Relaxed structures from a DFT study of P on N's site at the threading screw (c-type) dislocation in AlN (P63mc)

They can include metastable forms and reference structures, such as a clean host or a free molecule. Learned potentials proposed many of the starting structures, and made any amorphous part.

The defect in the dipole's cell (Al336N335P), relaxed in r2SCAN:
672
Lattice="17.0646 -18.8737 2.4891 20.2065 18.8737 -2.4891 0 0 9.9566" pbc="T T T"
N 26.649 11.678 -1.41
N 17.371 11.694 -1.33
N 15.806 14.388 -1.324
N 20.461 11.697 -1.202
N 23.557 11.695 -1.229
N 18.907 14.414 -1.098
Al 14.23 9.904 -1.026
N 22.013 14.404 -1.046
Al 26.674 9.877 -0.864
Al 15.798 7.232 -0.822
Al 17.348 9.898 -0.766
Al 15.785 12.577 -0.836
N 20.451 17.11 -0.797
Al 25.11 7.197 -0.732
Al 23.561 9.89 -0.682
Al 25.124 12.577 -0.669
Al 18.895 7.198 -0.642
Al 22.002 7.196 -0.611
Al 20.453 9.893 -0.649
Al 18.9 12.593 -0.622
Al 22.012 12.586 -0.569
Al 17.339 4.511 -0.55
Al 20.44 4.504 -0.455
Al 23.55 4.504 -0.502
Al 17.331 15.29 -0.518
Al 20.457 15.279 -0.388
Al 18.884 1.814 -0.221
Al 21.976 1.813 -0.206
N 4.922 4.511 -0.109
N 31.279 1.885 0.039
Al 23.483 -0.881 0.128
Al 1.818 0.885 0.089
Al 4.909 0.884 0.091
Al 35.987 0.882 0.132
N 7.985 4.623 0.096
Al 14.108 -0.921 0.203
N 9.337 2.083 0.177
N 32.854 4.523 0.203
Al 29.475 -1.183 0.318
Al 26.503 -0.913 0.285
Al 7.948 0.93 0.252
Al 32.869 0.904 0.255
N 9.6 7.218 0.401
Al 15.762 -3.581 0.498
Al 25.062 -3.595 0.531
Al 6.462 3.6 0.48
N 11.159 9.908 0.542
N 11.068 -4.508 0.605
N 29.759 -4.503 0.649
N 11.16 4.515 0.589
Al 11.064 1.504 0.676
N 29.726 4.514 0.681
Al 12.664 -3.531 0.829
Al 7.983 6.357 0.807
N 12.71 7.216 0.76
Al 26.601 -6.337 0.888
Al 28.084 -3.717 0.928
Al 31.353 3.603 0.912
Al 9.452 3.78 0.884
N 28.191 7.192 0.893
N 14.26 9.913 0.876
Al 29.86 1.048 0.959
N 12.871 1.97 1.04
N 26.637 9.875 1.036
N 7.984 -4.49 1.061
N 31.191 -1.828 1.106
N 14.278 4.562 1.1
N 15.815 7.219 1.079
N 17.364 9.904 1.133
N 15.82 12.607 1.058
Al 11.133 -6.291 1.184
N 9.567 -1.739 1.228
N 26.614 4.516 1.159
Al 11.12 6.315 1.167
N 25.077 7.195 1.165
N 23.544 9.897 1.218
N 25.099 12.594 1.233
Al 9.576 -8.997 1.327
Al 29.733 -6.281 1.256
N 28.189 1.883 1.334
N 17.34 4.479 1.35
Al 29.787 6.289 1.284
N 18.899 7.186 1.258
N 21.992 7.185 1.291
Al 12.675 9.011 1.315
N 20.454 9.896 1.251
N 18.917 12.608 1.276
N 22.007 12.602 1.33
N 4.909 -4.478 1.351
N 20.436 4.476 1.446
N 23.537 4.476 1.4
N 17.387 15.324 1.376
Al 9.569 -3.62 1.516
N 6.438 -1.776 1.531
Al 28.226 8.98 1.477
Al 14.229 11.705 1.466
N 20.472 15.305 1.51
Al 8.022 -6.304 1.558
Al 31.255 -3.599 1.591
N 34.366 -1.732 1.615
N 15.761 1.752 1.586
N 25.084 1.771 1.603
Al 12.702 3.689 1.561
Al 28.21 3.687 1.642
Al 14.234 6.353 1.577
Al 15.787 9.016 1.621
N 3.358 -1.77 1.67
N 18.87 1.772 1.679
N 21.979 1.773 1.696
Al 26.655 6.317 1.661
Al 25.105 8.987 1.73
Al 26.658 11.649 1.673
Al 17.348 11.691 1.744
Al 15.806 14.384 1.724
Al 17.331 6.302 1.818
Al 18.894 8.992 1.803
Al 22.002 8.99 1.842
Al 23.561 11.683 1.849
Al 6.476 -3.611 1.92
Al 15.766 3.611 1.92
Al 20.441 6.295 1.921
Al 23.55 6.295 1.876
Al 20.454 11.686 1.874
N 17.293 -0.928 1.997
N 20.414 -0.921 1.991
N 23.522 -0.923 2.031
N 1.812 0.925 1.989
N 4.912 0.93 1.996
N 35.969 0.936 2.026
Al 25.107 3.61 1.987
Al 18.907 14.382 1.977
Al 22.016 14.377 2.031
Al 3.366 -3.601 2.079
N 14.087 -0.975 2.123
N 7.953 0.941 2.116
Al 18.876 3.604 2.084
Al 21.988 3.603 2.105
Al 7.891 -0.886 2.225
N 26.603 -0.931 2.162
Al 10.677 -0.716 2.205
Al 14.128 0.95 2.193
N 32.826 0.999 2.152
N 18.878 -14.373 2.33
N 18.865 -3.61 2.264
N 21.98 -3.609 2.284
Al 4.902 -0.911 2.338
Al 32.771 -0.878 2.28
Al 17.307 0.913 2.343
Al 26.629 0.914 2.265
Al 20.48 17.07 2.279
N 15.759 -14.371 2.421
N 20.426 -6.293 2.442
N 15.747 -3.618 2.393
N 25.098 -3.607 2.434
Al 1.807 -0.908 2.376
Al 35.953 -0.904 2.372
Al 20.421 0.913 2.38
Al 23.533 0.916 2.377
N 10.978 1.001 2.437
N 6.479 3.624 2.386
N 17.32 -11.687 2.514
N 20.43 -11.676 2.484
N 18.873 -8.989 2.521
N 17.315 -6.3 2.495
N 23.543 -6.296 2.539
N 23.526 -11.64 2.605
N 15.766 -9.004 2.634
N 21.981 -8.974 2.554
N 14.205 -11.677 2.692
N 25.102 -8.985 2.735
N 14.207 -6.342 2.694
N 12.636 -3.683 2.734
Al 15.734 -1.767 2.732
Al 18.859 -1.78 2.671
Al 21.968 -1.779 2.691
Al 3.365 1.783 2.674
N 9.556 3.702 2.743
N 8.027 6.332 2.707
N 26.656 -6.306 2.786
N 28.21 -3.628 2.807
Al 25.066 -1.767 2.811
Al 6.443 1.788 2.775
Al 34.424 1.78 2.791
N 31.255 3.613 2.805
Al 17.33 -15.293 2.874
Al 20.431 -15.293 2.854
N 12.644 -8.995 2.889
Al 20.422 -4.476 2.918
Al 14.231 -15.292 3.038
Al 18.881 -12.595 3.032
N 11.085 -11.678 3.002
Al 17.322 -4.48 2.971
Al 23.528 -4.476 3.004
P 29.951 -0.321 2.95
Al 9.497 1.856 3.045
Al 4.913 4.488 2.967
Al 15.781 -12.595 3.134
Al 21.975 -12.583 3.08
Al 17.335 -9.899 3.145
Al 20.428 -9.885 3.109
Al 18.879 -7.184 3.073
Al 21.974 -7.173 3.1
N 11.086 -6.307 3.085
Al 28.114 -1.806 3.146
N 11.161 6.287 3.067
Al 23.516 -9.863 3.223
N 9.538 -8.993 3.225
Al 15.789 -7.208 3.196
N 29.787 -6.248 3.165
Al 14.24 -4.541 3.18
Al 7.981 4.529 3.227
N 29.738 6.285 3.19
N 12.712 8.984 3.216
Al 14.232 -9.894 3.328
Al 25.075 -7.185 3.277
Al 26.615 -4.496 3.271
Al 12.726 -1.961 3.322
Al 31.294 1.833 3.31
Al 32.877 4.489 3.263
Al 12.682 -12.581 3.383
N 9.429 -3.727 3.385
N 28.195 8.98 3.378
N 14.274 11.683 3.365
Al 26.637 -9.864 3.473
Al 12.681 -7.206 3.481
N 7.962 -6.333 3.458
N 31.363 -3.5 3.504
N 12.669 3.529 3.458
N 28.108 3.684 3.526
N 14.25 6.28 3.472
Al 9.567 7.202 3.472
N 15.812 8.984 3.52
Al 11.127 -9.898 3.629
Al 28.195 -7.166 3.58
N 26.615 6.317 3.562
N 25.086 8.99 3.63
Al 11.126 9.9 3.621
N 17.384 11.674 3.64
N 26.641 11.665 3.574
N 15.877 14.359 3.607
Al 11.104 -4.518 3.671
Al 11.076 4.506 3.687
N 17.347 6.274 3.717
N 18.911 8.976 3.702
N 22.002 8.984 3.743
N 23.557 11.696 3.749
Al 9.571 -7.213 3.844
Al 29.751 -4.458 3.763
N 6.438 -3.577 3.83
N 10.967 -1.37 3.803
N 15.783 3.567 3.811
Al 29.76 4.506 3.788
N 20.444 6.275 3.821
N 23.535 6.279 3.777
Al 12.664 7.201 3.85
N 20.468 11.69 3.775
N 29.52 1.049 3.913
N 25.072 3.579 3.892
N 18.934 14.395 3.878
N 22.025 14.402 3.933
N 3.353 -3.573 3.978
N 18.88 3.577 3.982
N 21.978 3.576 4.003
Al 28.221 7.194 3.967
Al 14.229 9.893 3.956
N 7.914 -0.867 4.072
N 26.515 0.848 4.139
N 14.118 0.868 4.107
Al 26.667 9.872 4.119
Al 15.809 12.561 4.132
Al 7.974 -4.597 4.177
Al 9.293 -2.057 4.206
N 4.896 -0.876 4.237
N 32.964 -0.813 4.184
N 17.3 0.879 4.236
Al 14.195 4.495 4.154
Al 15.775 7.198 4.156
Al 25.095 7.211 4.249
Al 17.346 9.881 4.21
N 20.494 17.104 4.181
N 1.82 -0.875 4.274
N 36.012 -0.864 4.266
N 20.414 0.882 4.278
N 23.501 0.878 4.275
Al 12.451 1.77 4.264
Al 27.943 1.96 4.272
Al 26.622 4.569 4.268
Al 18.885 7.19 4.335
Al 20.451 9.887 4.329
Al 23.557 9.894 4.297
Al 25.125 12.58 4.31
Al 4.911 -4.505 4.43
Al 31.393 -1.783 4.376
Al 17.309 4.498 4.425
Al 21.994 7.194 4.368
Al 18.909 12.578 4.355
Al 22.015 12.585 4.409
Al 20.428 4.5 4.522
Al 23.538 4.503 4.476
Al 17.369 15.259 4.465
N 15.8 -1.825 4.628
N 18.884 -1.81 4.57
N 21.993 -1.81 4.591
N 3.397 1.813 4.574
Al 15.7 1.806 4.604
Al 20.474 15.274 4.589
Al 6.444 -1.809 4.668
N 25.123 -1.815 4.713
Al 34.453 -1.797 4.687
N 6.53 1.811 4.676
Al 18.852 1.81 4.748
Al 25.054 1.808 4.708
N 34.484 1.849 4.683
N 17.32 -15.259 4.773
N 20.433 -15.261 4.755
N 20.435 -4.498 4.818
Al 3.365 -1.808 4.755
Al 21.964 1.811 4.773
N 14.201 -15.249 4.932
N 18.88 -12.577 4.932
N 17.326 -4.509 4.87
N 23.555 -4.501 4.906
N 9.711 1.86 4.903
N 4.946 4.5 4.869
N 15.764 -12.574 5.033
N 21.989 -12.568 4.98
N 17.329 -9.897 5.045
N 20.435 -9.882 5.009
N 18.881 -7.195 4.973
N 21.991 -7.186 5.001
N 28.298 -1.836 5.045
N 23.543 -9.872 5.122
N 15.785 -7.234 5.095
N 14.265 -4.62 5.076
Al 17.34 -0.881 5.069
Al 20.433 -0.882 5.067
Al 23.541 -0.881 5.107
Al 1.841 0.887 5.066
Al 4.949 0.882 5.079
Al 36.025 0.891 5.103
N 31.522 2.039 5.134
N 8.063 4.519 5.117
Al 17.329 -17.09 5.178
N 14.207 -9.892 5.227
N 25.107 -7.199 5.173
N 26.675 -4.52 5.157
N 12.913 -2.079 5.155
Al 14.302 -0.925 5.23
Al 8.14 0.924 5.18
N 32.899 4.588 5.156
N 12.644 -12.572 5.277
Al 18.883 -3.578 5.343
Al 26.698 -0.917 5.253
Al 32.982 0.946 5.272
Al 18.882 -14.393 5.408
N 26.671 -9.879 5.372
N 12.65 -7.214 5.384
Al 21.985 -3.579 5.36
N 9.612 7.199 5.369
Al 15.778 -14.392 5.5
N 11.093 -9.899 5.529
N 28.239 -7.189 5.479
Al 20.431 -6.276 5.52
Al 15.788 -3.596 5.459
Al 25.092 -3.586 5.518
Al 6.486 3.582 5.475
N 11.157 9.886 5.519
Al 17.335 -11.697 5.592
Al 20.429 -11.686 5.562
Al 18.883 -8.986 5.598
Al 21.976 -8.974 5.634
Al 17.337 -6.289 5.569
Al 23.533 -6.279 5.618
N 11.091 -4.51 5.57
N 11.181 4.508 5.58
Al 23.516 -11.667 5.692
Al 15.793 -9.01 5.714
N 9.541 -7.208 5.744
N 29.833 -4.492 5.651
Al 11.186 -1.498 5.654
Al 29.845 1.401 5.731
N 29.744 4.499 5.681
N 12.706 7.198 5.746
Al 14.23 -11.692 5.768
Al 25.08 -8.983 5.812
Al 14.267 -6.353 5.788
Al 9.585 3.533 5.804
Al 8.021 6.298 5.777
Al 26.635 -6.294 5.859
Al 12.799 -3.775 5.864
Al 28.191 -3.573 5.857
Al 31.438 3.712 5.932
N 28.191 7.199 5.868
N 14.262 9.889 5.854
Al 12.679 -9.003 5.968
N 9.38 -1.965 6.019
N 14.266 4.492 6.036
N 26.648 9.896 6.018
N 15.859 12.531 6.031
Al 11.126 -11.692 6.087
Al 11.132 -6.308 6.15
N 7.973 -4.556 6.081
N 28.047 1.928 6.112
N 15.809 7.194 6.052
N 25.08 7.207 6.149
N 17.374 9.874 6.11
N 31.48 -1.821 6.234
N 12.681 1.741 6.204
N 26.605 4.543 6.166
Al 11.116 6.292 6.157
N 18.902 7.179 6.236
N 20.459 9.892 6.231
N 23.548 9.903 6.197
N 25.111 12.606 6.209
Al 9.578 -9 6.303
Al 29.744 -6.278 6.256
N 4.912 -4.472 6.33
N 17.339 4.481 6.328
Al 29.783 6.291 6.267
N 21.995 7.186 6.269
Al 12.675 8.995 6.294
N 18.926 12.594 6.258
N 22.015 12.604 6.309
N 20.439 4.476 6.423
N 23.536 4.475 6.377
Al 14.235 11.682 6.435
N 17.396 15.288 6.371
Al 9.549 -3.683 6.542
N 15.809 1.779 6.509
Al 12.68 3.623 6.491
Al 14.229 6.306 6.531
Al 28.231 8.989 6.456
N 20.48 15.303 6.488
Al 8.016 -6.345 6.561
Al 31.361 -3.666 6.57
N 34.491 -1.777 6.589
N 6.49 -1.747 6.565
N 18.884 1.775 6.65
N 25.093 1.754 6.609
Al 28.18 3.654 6.611
Al 15.787 8.995 6.594
N 3.384 -1.767 6.657
N 21.984 1.773 6.674
Al 26.657 6.333 6.654
Al 25.112 9.001 6.71
Al 17.369 11.653 6.726
Al 26.682 11.683 6.651
Al 15.861 14.273 6.734
Al 17.333 6.3 6.795
Al 18.903 8.981 6.782
Al 22.008 8.99 6.821
Al 23.572 11.69 6.827
Al 6.484 -3.605 6.9
Al 15.773 3.614 6.897
Al 20.445 6.293 6.899
Al 23.554 6.296 6.853
Al 20.465 11.683 6.854
N 17.335 -0.927 6.975
N 20.433 -0.921 6.968
N 23.54 -0.928 7.004
Al 30.094 -0.939 6.966
N 1.845 0.926 6.967
N 4.959 0.932 6.974
N 36.026 0.931 7.005
Al 25.104 3.605 6.963
Al 18.924 14.372 6.959
Al 22.028 14.38 7.01
N 17.355 -17.053 7.075
Al 3.375 -3.599 7.062
N 14.295 -0.938 7.095
N 32.994 0.942 7.143
N 8.164 0.979 7.101
Al 18.881 3.606 7.058
Al 21.99 3.602 7.083
N 18.876 -3.611 7.244
N 26.704 -0.981 7.16
Al 8.123 -0.945 7.172
Al 32.983 -0.899 7.248
Al 11.571 0.72 7.183
Al 14.357 0.889 7.204
Al 26.7 0.93 7.223
N 18.893 -14.372 7.308
N 21.984 -3.613 7.26
Al 4.945 -0.908 7.321
Al 17.343 0.914 7.317
Al 20.479 17.067 7.26
N 15.781 -14.357 7.399
N 20.43 -6.298 7.421
N 15.769 -3.621 7.365
N 25.091 -3.628 7.415
N 11.272 -0.997 7.416
Al 1.836 -0.908 7.357
Al 36.015 -0.909 7.354
N 30.079 0.767 7.363
Al 20.431 0.913 7.356
Al 23.538 0.911 7.354
N 6.501 3.621 7.37
N 17.329 -11.682 7.492
N 20.44 -11.682 7.463
N 18.878 -8.991 7.499
N 21.987 -8.988 7.534
N 17.322 -6.304 7.47
N 23.541 -6.306 7.518
N 23.548 -11.678 7.588
N 15.772 -8.997 7.614
Al 3.394 1.784 7.649
N 14.218 -11.656 7.667
N 25.098 -9.01 7.709
N 14.222 -6.329 7.688
N 28.156 -3.773 7.732
N 12.693 -3.698 7.723
Al 18.881 -1.781 7.653
Al 21.977 -1.783 7.666
Al 6.517 1.771 7.71
N 9.613 3.686 7.71
N 8.04 6.341 7.669
Al 20.446 -15.294 7.832
N 26.638 -6.365 7.75
Al 15.805 -1.785 7.754
Al 25.074 -1.779 7.762
Al 34.497 1.79 7.779
N 31.334 3.617 7.804
Al 17.345 -15.289 7.851
N 12.646 -8.988 7.868
Al 17.333 -4.486 7.946
Al 20.427 -4.481 7.897
Al 4.926 4.481 7.949
Al 14.252 -15.271 8.002
Al 18.888 -12.595 8.011
N 11.088 -11.672 7.988
Al 23.519 -4.486 7.986
Al 12.752 -1.852 8.025
Al 15.789 -12.585 8.11
Al 21.985 -12.595 8.061
Al 17.339 -9.896 8.125
Al 20.431 -9.89 8.088
Al 18.882 -7.187 8.052
Al 21.974 -7.184 8.079
N 11.09 -6.282 8.051
Al 31.399 1.751 8.059
N 11.164 6.308 8.059
Al 23.522 -9.891 8.2
N 9.541 -8.976 8.204
Al 15.797 -7.204 8.184
N 29.78 -6.296 8.151
Al 26.58 -4.575 8.231
Al 14.268 -4.525 8.208
Al 28.032 -2.036 8.246
Al 8.009 4.543 8.156
N 29.739 6.257 8.164
N 12.713 8.995 8.194
Al 14.238 -9.881 8.308
Al 25.061 -7.216 8.251
Al 9.524 1.965 8.3
Al 32.91 4.492 8.265
N 14.266 11.69 8.337
Al 12.704 -12.547 8.366
Al 26.635 -9.885 8.449
N 31.478 -3.777 8.437
N 9.581 -3.524 8.439
N 12.822 3.73 8.361
N 14.289 6.336 8.432
N 28.199 8.972 8.355
Al 12.683 -7.197 8.455
N 8.002 -6.275 8.455
N 29.824 -1.678 8.533
N 28.167 3.519 8.518
N 26.64 6.282 8.55
Al 9.568 7.205 8.455
N 15.82 9.006 8.495
Al 11.127 -9.889 8.61
Al 28.186 -7.192 8.56
Al 11.147 4.522 8.646
N 25.096 8.984 8.608
Al 11.122 9.894 8.599
Al 11.174 -4.501 8.668
Al 29.751 -4.484 8.704
Al 29.795 4.458 8.747
N 17.359 6.285 8.698
N 18.912 8.985 8.683
N 22.004 8.986 8.721
Al 9.587 -7.194 8.835
N 6.468 -3.562 8.791
N 11.283 1.374 8.781
N 15.813 3.581 8.807
N 20.451 6.279 8.799
N 23.543 6.278 8.752
Al 12.68 7.217 8.816
N 25.08 3.574 8.861
N 3.37 -3.571 8.96
N 18.898 3.578 8.958
N 21.988 3.579 8.983
Al 28.233 7.181 8.951
Al 8.055 -4.489 9.135
N 8.13 -0.863 9.087
N 32.913 -0.904 9.122
N 26.575 0.842 9.149
N 14.336 0.87 9.051
Al 31.492 -2.079 9.219
Al 9.797 -1.765 9.245
N 4.947 -0.875 9.214
N 17.354 0.879 9.216
N 23.511 0.876 9.25
Al 12.957 2.061 9.184
Al 26.661 4.508 9.227
Al 14.276 4.602 9.153
N 1.828 -0.879 9.256
N 35.995 -0.876 9.253
N 20.43 0.881 9.256
Al 4.94 -4.492 9.405
Al 28.083 1.813 9.403
N 3.366 1.813 9.548
Al 6.548 -1.801 9.584
N 18.85 -1.81 9.553
N 21.952 -1.814 9.566
N 6.45 1.828 9.605
Al 15.805 1.813 9.646
N 20.448 -15.26 9.732
Al 3.393 -1.806 9.726
N 15.718 -1.81 9.656
N 25.015 -1.832 9.655
Al 34.434 -1.815 9.673
Al 25.067 1.817 9.662
N 34.413 1.818 9.678
N 17.337 -15.257 9.752
N 17.299 -4.501 9.849
N 20.417 -4.499 9.797
N 14.228 -15.246 9.904
N 18.883 -12.574 9.911
N 23.527 -4.512 9.886
N 12.537 -1.858 9.883
N 15.769 -12.567 10.011
N 21.993 -12.574 9.961
N 17.322 -9.887 10.025
N 20.431 -9.883 9.988
N 18.869 -7.191 9.953
N 21.979 -7.19 9.979
Al 20.405 -0.882 10.047
N 23.535 -9.88 10.098
N 15.76 -7.203 10.08
N 26.599 -4.607 10.132
N 14.184 -4.519 10.098
N 27.875 -2.066 10.096
Al 17.299 -0.878 10.059
Al 17.361 -17.087 10.157
N 14.205 -9.884 10.207
N 25.081 -7.227 10.151
N 12.658 -12.57 10.265
Al 18.864 -3.578 10.322
Al 21.966 -3.581 10.34
Al 18.893 -14.391 10.386
N 26.665 -9.883 10.351
N 12.635 -7.204 10.353
Al 15.793 -14.385 10.476
Al 20.432 -11.687 10.541
N 11.09 -9.901 10.508
N 28.219 -7.203 10.463
Al 20.422 -6.277 10.499
Al 17.336 -11.69 10.57
Al 18.879 -8.983 10.577
Al 21.972 -8.977 10.611
Al 17.324 -6.281 10.552
Al 23.521 -6.286 10.595
Al 23.52 -11.671 10.662
Al 15.783 -8.992 10.693
N 9.544 -7.201 10.731
Al 14.237 -11.684 10.751
Al 25.07 -8.997 10.791
Al 14.225 -6.299 10.76
Al 12.676 -8.994 10.946
Al 11.125 -11.699 11.061
N 17.324 -17.061 12.058
